According to LDA, rhombohedral Mn$_2$Fe$_3$Ge$_3$ [R-3m] has a N(E) within ~0.4 eV of E$_F$ of 0.818 states/eV per atom, a spin polarization near the Fermi level of 25.68 % and a maximum site-projected spin moment of 2.463 μB.
According to r²SCAN+SOC, hexagonal WRh$_3$ [P6$_3$/mmc] has a N(E) within ~0.4 eV of E$_F$ of 0.688 states/eV per atom.
According to r2SCAN, trigonal Mg$_3$RhPt$_2$ [P-3m1] has a N(E) within ~0.4 eV of E$_F$ of 0.230 states/eV per atom.
At the PBEsol level, monoclinic CrFe$_{17}$Ge$_6$ [C2] shows a N(E) within ~0.4 eV of E$_F$ of 0.916 states/eV per atom, a spin polarization near the Fermi level of -15.29 % and a maximum site-projected spin moment of 2.119 μB.
At the HSE06 level, hexagonal Hf$_3$Zr$_3$CoSb$_2$ [P-62m] shows a N(E) within ~0.4 eV of E$_F$ of 0.525 states/eV per atom, a Hill shear modulus of 82.81 GPa, an isotropic Young's modulus in the Voigt–Reuss–Hill (VRH) scheme of 205.2 GPa, a C11 of 235.3 GPa, a C12 of 86.01 GPa and a C13 of 80.72 GPa.
According to PBEsol+SOC, a neutral Rh vacancy (VRh) (next to 8 Rh and 4 Zn) in tetragonal IrRh$_6$Zn [P4/mmm] (32-atom supercell) has a N(E) within ~0.4 eV of E$_F$ of 1.107 states/eV per atom.
At the r²SCAN+rVV10 level, a neutral H interstitial defect ($\mathrm{H_{i}}$) in tetragonal Cd$_4$FeOSe$_4$ [I-4] (30-atom supercell) shows a N(E) within ~0.4 eV of E$_F$ of 0.194 states/eV per atom, a spin polarization near the Fermi level of -84.22 %, a total spin magnetic moment of the cell of 11.33 μB and a maximum site-projected spin moment of 3.344 μB.
According to AM05, a neutral Ge-on-Ru antisite in YbRu2Ge2 [I4/mmm] (25-atom cell) has a N(E) within ~0.4 eV of E$_F$ of 0.529 states/eV per atom.